Simulation summary

When tetragonal AgLuS2 (I4_1/amd, No. 141) (-1.6% biaxial strain in the (100) plane) is calculated with PBEsol, the volume is 19.7 A^3/atom. We ran PBEsol on trigonal Al3Sc2BN6 (P3m1, No. 156) (on the lattice of Ga2Al3BN6) and found that its harmonic average of the effective mass of holes over crystal directions is 1.040 mₑ. We ran r²SCAN+rVV10 on MgCr2Te4 (Fd-3m) (at 5 GPa) and found that its net magnetization is 0.86 μ_B/atom. When cubic Zn3Sb2 (Pn-3m, No. 224) is calculated with LDA (remark: doubtful), the DOS within ~0.2 eV of EF is 0.186 states/eV per atom. When tetragonal Ti2ZrHfO8 (P-4m2, No. 115) is calculated with SevenNet-0 (machine-learned potential), the volume is 10.8 A^3/atom. We ran PBE on rhombohedral Mn2SeTe (R3m, No. 160) (spins ferromagnetic) and found that its maximum site-projected spin moment is 4.298 μ_B. When cubic V2Zr (Fd-3m, No. 227) (on the lattice of ZrFe2) is calculated with SevenNet-0 (machine-learned potential), the lowest zone-center optical phonon frequency (negative if imaginary) is 96.91 1/cm. We ran PBE on trigonal Au3CsSe2 (P-3m1, No. 164) and found that its B0 is 7 GPa. We ran PBE+U on rhombohedral V3Li2SeO8 (R-3m, No. 166) and found that its net magnetization is 0.36 μ_B/atom. We ran PBEsol on tetragonal NiCoFe2 (I-4m2, No. 119) (-2.4% uniaxial strain along [110]) and found that its mean strain normal to the load axis is 0.697 %. When tetragonal TiSrO3 (I4/mcm, No. 140) (+1.5% biaxial strain in the (001) plane, other dimensions held) is calculated with rigid-ion Morse (force field) (remark: doubtful), the strain-induced change in total energy is 6.138 meV/atom and the mean in-plane stress σ∥ (positive = tensile) is 5.202 GPa. When TlGaTe2 (R-3m) is calculated with PBE (remark: doubtful), the average electron speed at the Fermi level is 6.034 10⁵ m/s. We ran vdW-DF-C09 on In4GaP2As3 (R3m) and found that its volume is 26.7 A^3/atom. We ran PBE on orthorhombic VTa2Si6 (C222, No. 21) and found that its DOS within ~0.2 eV of EF is 0.416 states/eV per atom. We ran PBE on trigonal GeSiCSn (P3m1, No. 156) and found that its lattice parameter along the a axis is 3.767 Å, its c-axis length is 12.40 Å, its theoretical density is 5.043 g/cc, its mean distance to the closest neighbouring atom is 2.196 Å, its d_min(C–first shell) is 1.899 Å and its maximum distance from C to its first-shell neighbors is 2.283 Å. When monoclinic MoW3 (P2/m, No. 10) is calculated with PBEsol, the d_min(W–first shell) is 2.723 Å and the maximum distance from W to its first-shell neighbors is 2.737 Å.